NaAg2 (space group Fd-3m), (331) surface by r2SCAN meta-GGA → work function 3.25 eV
Sc6Au5 (space group Immm), (012) surface by r2SCAN meta-GGA → work function 3.18 eV
Ti5Pb3 (space group Cmcm), (011) surface by r2SCAN meta-GGA → work function 3.96 eV
Mg1 Ru1 Sb1 Sc1(100) surface (space group F-43m, cubic) by r2SCAN meta-GGA → work function 3.65 eV
Ge3 Hf3 Ni1(001) surface (space group C2/m, monoclinic), no spin by r2SCAN meta-GGA → work function 3.99 eV
Co2 Ge4 Os1(211) surface (space group I41/a, tetragonal), no spin by r2SCAN meta-GGA → work function 4.60 eV
C1 Hf1 N1 Ta1(10-12) surface (space group P-3m1, trigonal) by r2SCAN meta-GGA → work function 3.66 eV
C1 Ta1(10-10) surface (space group P63/mmc, hexagonal) by r2SCAN meta-GGA → work function 3.78 eV; vs experiment: C1 Ta1 (Fm-3m): work function 3.93 eV (298 K)
B5 Y2(11-1) surface (space group P21/c, monoclinic) by r2SCAN meta-GGA → work function 3.10 eV
Er1 Hg2 Mg1(211) surface (space group Fm-3m, cubic) by DFT-LDA → work function 3.92 eV
TiBeGe (space group P63/mmc), (10-12) surface by r2SCAN meta-GGA → work function 4.56 eV
Be3 Ni2 Si1(11-20) surface (space group R3m, rhombohedral), no spin by r2SCAN meta-GGA → work function 4.46 eV
Fe1 Ni1 Sn2 Ti2(001) surface (space group P-4m2, tetragonal) by r2SCAN meta-GGA → work function 3.91 eV
B3 Ca1 Li2(130) surface (space group Cmcm, orthorhombic) by r²SCAN+rVV10 → work function 3.13 eV
N1 O5 Sc6(10-1) surface (space group C2/m, monoclinic) by r2SCAN meta-GGA → work function 2.40 eV
Be2 Ni2 P1(10-11) surface (space group P-3m1, trigonal), no spin by r2SCAN meta-GGA → work function 4.74 eV
Ge1 P3(0001) surface (space group R-3m, rhombohedral) by r²SCAN+D4 → work function 5.11 eV
Al3 Li1(112) surface (space group I4/mmm, tetragonal) by r2SCAN meta-GGA → work function 3.90 eV
Nb2 Ta13(100) surface (space group P42/mnm, tetragonal) by GGA-PBEsol → work function 4.02 eV
Al7 Ge1 Sc3 Zn1(010) surface (space group Cmcm, orthorhombic) by r2SCAN meta-GGA → work function 3.27 eV
Cu1 P1 S1(100) surface (space group Pnma, orthorhombic) by r²SCAN+rVV10 → work function 4.40 eV
CsCl-type CoAl(110) surface by r2SCAN meta-GGA → work function 4.99 eV
C2 Ni1 Sc1(111) surface (space group P4/nmm, tetragonal), no spin by r2SCAN meta-GGA → work function 3.76 eV
As2 S1 Sc3(130) surface (space group Immm, orthorhombic) by GGA-PBEsol → work function 3.60 eV
In2 Te1(01-12) surface (space group P-3m1, trigonal) by r²SCAN+rVV10 → work function 3.80 eV
Ir6 Li1 Mn1(101) surface (space group Pmmm, orthorhombic) by r2SCAN meta-GGA → work function 4.78 eV
VMn2Co3Ge2Si (space group Amm2), (010) surface by r2SCAN meta-GGA → work function 4.30 eV
Ir2 Ni2 Rh1(015) surface (space group Immm, orthorhombic) by r2SCAN meta-GGA → work function 5.18 eV
Mo3C2 (space group R-3c), (11-23) surface by r2SCAN meta-GGA → work function 4.62 eV
Al3 Re4(001) surface (space group I4/mmm, tetragonal) by r2SCAN meta-GGA → work function 3.95 eV
Al6 Co2 Ga3 Sr1(20-21) surface (space group P6/mmm, hexagonal), no spin by r2SCAN meta-GGA → work function 4.16 eV
V4CAs3 (space group P63/mmc), (10-12) surface by GGA-PBEsol → work function 4.49 eV